At the PET-OMat-S (machine-learned potential) level, Zr₂HgN in Cmcm shows an energy of formation of -1.08 eV per atom.
At the rVV10 level, V₃S₂ in I4/mmm (remark: without LO-TO splitting) shows a top optical phonon of 391 cm⁻¹.
According to GGA-PBEsol, Mn₄Co₃Ni in P4/mmm (remark: without LO-TO splitting) has a top optical phonon of 316 cm⁻¹.
According to vdW-DF2, W4C3 in Cmmm (remark: doubtful: it includes the strain energy of another functional's geometry) has an energy of formation of 0.15 eV per atom.
According to LDA, CdZn₃Se₃Te in Cm (-3% strain applied along the [001] axis) has a calculated smallest direct gap of 0.380 eV.
At the rev-vdW-DF2 level, In₂Ga₂TiN₅ in R3m shows a net moment of 0.07 μB per atom.
According to HSE06+D3(BJ), Na₂Ga₂S₃Se in R3m (constrained to the In₂Ga₂S₃Se lattice) has a calculated band gap of 0.00 eV.
According to PET-MAD-S 1.6+D3(BJ) (machine-learned potential), Ca2PtSe in R-3m has a shear modulus (Hill average) of 27.97 GPa, a Young's modulus (Hill average) of 70.69 GPa, an elastic constant C11 of 84.74 GPa, an elastic constant C12 of 26.03 GPa, an elastic constant C13 of 36.83 GPa and an elastic constant C33 of 79.94 GPa.
At the r²SCAN level, Cu₂GaZn₃ in P4̄m2 (constrained to the Cu₂GaAl₃ lattice) shows a resistivity from phonons at 300 K (in the basal plane) of 6.787 μΩ cm, a resistivity from phonons at 300 K (along c) of 7.439 μΩ cm, an electron-phonon coupling constant λ of 0.522 and an electrons' mean free path at 300 K of 11.39 nm.
At the N12 level, FeGa₃ in P4₂/mnm (constrained to the OsGa₃ lattice) shows a calculated band gap of 0.46 eV.
At the PET-OMat-S (machine-learned potential) level, AgAl₂AsSe₂ in I4̄m2 shows a shear modulus (Hill average) of 23.49 GPa, a Young's modulus (Hill average) of 61.72 GPa, an elastic constant C11 of 95.31 GPa, an elastic constant C12 of 24.32 GPa, an elastic constant C13 of 44.56 GPa and an elastic constant C33 of 79.80 GPa.
At the LDA level, Cu4ZnAl in C2/m (+1.5% biaxial strain in the (100) plane) shows a density of states within about 0.2 eV of the Fermi level of 0.270 states/eV per atom.
According to HSE, NbAg₄ in I4/m (constrained to the NbPd₄ lattice) (remark: without LO-TO splitting) has a top optical phonon of 236 cm⁻¹.
According to vdW-DF-cx, Mg2SeTe in R3m (-3.6% biaxial strain in the (0001) plane) has a volume of 29.3 Å³ per atom.
At the LDA+U level, BaNiZnF₆ in P312 shows a mean electron mass of 0.51 electron masses.
According to r²SCAN, CaAuN in P4₂/mmc (remark: doubtful) has an energy of formation of -0.52 eV per atom.